First-principles data

1. Au2La3Si4 in C2/m: HSE06 hybrid DFT (remark: doubtful: it includes the strain energy of another functional's geometry) ΔH_f -0.92 eV/atom
2. Al2In4P2SbAs3 in Pm: PET-OMAD-S (machine-learned potential) Voigt–Reuss–Hill shear modulus 25.79 GPa, Young's modulus (Voigt–Reuss–Hill average) 67.29 GPa, highest Γ-point phonon frequency of the simulation cell 403.8 cm⁻¹, mixing enthalpy with respect to Pm In2AlPAs2 and Pm In2AlPSb2 9.176 meV atom⁻¹, ν_VRH 0.305, H_V (empirical estimate) 3.895 GPa
3. Au2IrMg3 in P4/mmm: optB86b-vdW (remark: doubtful: it includes the strain energy of another functional's geometry) ΔH_f -0.53 eV/atom
4. CuBaPS4 in I-4, point defect v_P^{×}, 28-atom cell: DFT-LDA (remark: doubtful: the moment doesn't fit the electron count, so bands are partly filled on this k-mesh) total spin moment per cell 0.796 Bohr magnetons, largest local spin magnetic moment μ_spin 0.125 Bohr magnetons
5. CdGeAs2 in Fdd2: HSE06 hybrid DFT calculated band gap 0.49 eV; vs experiment: CdGeAs2 (chalcopyrite, I-42d): band gap 0.55 eV
6. Sc2Si3 in Fdd2, point defect Zr_Sc, 1 in 12: r2SCAN meta-GGA energy of substitution -0.13 eV
7. PtCaSiGe2 in I4mm, point defect Cd_Ca, 1 in 5: DFT (PBEsol) energy of substitution 3.14 eV
8. MoAlSb in I4mm, (100) surface, 8.6 Å film: SevenNet-0 (machine-learned potential) E_surf 0.91 J/m2
9. VZr3HfN5 in I4mm, point defect Va_N^{×} (next to 4 V and 2 Zr), 50-atom cell: r2SCAN meta-GGA (remark: not the ground state) mean outward displacement of first-shell atoms from the defect site -0.010 Å, largest displacement of a host atom 0.032 Å
10. LaScIn in P4/nmm, (100) surface, 9.4 Å film: r2SCAN meta-GGA workfunction 2.95 eV
11. SrBi2O6 in P-31m, Na substituting for Bi, 1 in 6: DFT (PBEsol) total spin moment per cell 4 Bohr magnetons, largest local spin magnetic moment μ_spin 0.466 Bohr magnetons
12. MgZrPdCu in F-43m, (110) surface, 9.1 Å film: DFT (PBEsol) mean density of states in a window of roughly ±0.2 eV centred on E_F 0.779 states/eV per atom
13. In6TiSc5 in Immm, (001) face, 13.3 Å film: HISS calculated band gap 0.00 eV
14. PtPd in P-6m2, neutral Pd vacancy, 36-atom cell, Pt-rich: optPBE-vdW (remark: doubtful: it includes the strain energy of another functional's geometry) defect formation energy 0.52 eV
15. ordered PbS0.75Se0.25 in Pmmn, (001) face, 16.8 Å film: DFT (PBEsol) ionization potential (IP) 4.54 eV
16. Zr2Hf in P6/mmm: SevenNet-0 (machine-learned potential) ΔH_f 0.04 eV/atom
17. Hf3NbAl2C2 in P3m1: r2SCAN meta-GGA a-axis lattice constant 3.213 Å, cell length c 14.29 Å
18. Ga2CuRu in P4/mmm, (110) face, 4.4 Å film: r2SCAN meta-GGA workfunction 4.68 eV
19. Fe3CrTa4 in P4/mmm, point defect v_Fe^{×} (site 1 of 2), 32-atom cell, from the pure elements: DFT (PBEsol) defect formation energy 1.62 eV
20. EuHBr in P4/nmm, (100) surface, 8.1 Å film: DFT (PBEsol) magnetic moment 2.33 μB/atom
21. LaScNi2Sn2 in P-3m1, (10-10) surface, 3.8 Å film: r2SCAN+SOC mean density of states in a window of roughly ±0.2 eV centred on E_F 1.368 states/eV per atom
22. Ag2La4O in I4/mmm, point defect v_La^{×} (next to 1 Ag and 1 O), 35-atom cell, from the pure elements: DFT (PBEsol) defect formation energy 1.89 eV
23. Co3RhRu3 in R3m, (11-20) face, 5.2 Å film: DFT (PBEsol) mean nearest-neighbour distance 2.423 Å, distance between the top and bottom atomic planes of the slab 3.928 Å, minimum interatomic distance 2.337 Å
24. HgCd4S4Se in Cm, (010) face, 6.2 Å film: r2SCAN meta-GGA E_vac − E_CBM 4.11 eV